{"compound": "the transition state of the gas-phase silylation Zr(N(CH3)2)4 + SiH4 → Zr(N(CH3)2)3(SiH3) + HN(CH3)2", "system": "singlet path", "method": "ωB97X-D3(BJ)", "d(H–N) of the forming bond [Å]": 1.36, "Mayer's bond order for the nascent hydrogen-nitrogen bond": 0.30}
{"compound": "gas-phase addition Mo((CH3)3CN)2Cl2 + NH3 → Mo((CH3)3CNH)((CH3)3CN)(NH2)Cl2", "method": "ωB97X-D3(BJ)", "hydrogen–nitrogen distance across the broken bond in the product [Å]": 3.53, "Mayer bond order (MBO) of the cleaved H–N bond in the product": 0.00, "newly formed Mo–N bond distance in the product [Å]": 1.92, "Mayer bond order of the new Mo-N bond in the product": 1.24, "newly formed H–N bond distance in the product [Å]": 1.02, "Mayer bond order of the new H-N bond in the product": 0.93}
{"compound": "product complex of the gas-phase silylation W((CH3)3CN)2(N(CH3)2)2 + SiH4 → W((CH3)3CN)2(N(CH3)2)(SiH3) + HN(CH3)2", "system": "singlet", "method": "ωB97X-D3(BJ)", "H–N separation for the bond created by the reaction [Å]": 1.02, "H-N MBO (bond formed on reaction)": 0.94}
{"compound": "product complex of the gas-phase protolysis Al(N(CH3)2)3 + CH3SH → Al(N(CH3)2)2(CH3S) + HN(CH3)2", "system": "singlet", "method": "ωB97X-D3(BJ)", "H–N separation for the bond created by the reaction [Å]": 1.02, "H-N MBO (bond formed on reaction)": 0.93}
{"compound": "transition state of the gas-phase reaction MoCp2 + SiH3NHSiH3 → MoH(N(SiH3)2)Cp2", "system": "triplet path; second reactant: a molecular model of an imide bridge; surface modeled: silicon nitride", "method": "ωB97X-D3(BJ)", "bond-breaking H···N distance [Å]": 1.68, "Mayer bond order of the scissile hydrogen–nitrogen bond": 0.10, "d(Mo–H) of the forming bond [Å]": 1.68, "Mayer's bond order for the nascent molybdenum-hydrogen bond": 0.68, "d(Mo–N) of the forming bond [Å]": 2.82, "Mayer's bond order for the nascent molybdenum-nitrogen bond": 0.23}
{"compound": "reactant complex of the gas-phase protolysis Hf(N(CH3)2)4 + (CH3)3CNH2 → Hf((CH3)3CNH)(N(CH3)2)3 + HN(CH3)2", "system": "singlet", "method": "ωB97X-D3(BJ)", "H–N separation for the bond created by the reaction [Å]": 2.69, "H-N MBO (bond formed on reaction)": 0.00}
{"compound": "the transition state of the gas-phase protolysis Ti(N(CH3)2)3Cp + CH3OH → Ti(N(CH3)2)2(CH3O)Cp + HN(CH3)2", "system": "singlet path", "method": "ωB97X-D3(BJ)", "d(H–N) of the forming bond [Å]": 1.36, "Mayer's bond order for the nascent hydrogen-nitrogen bond": 0.33}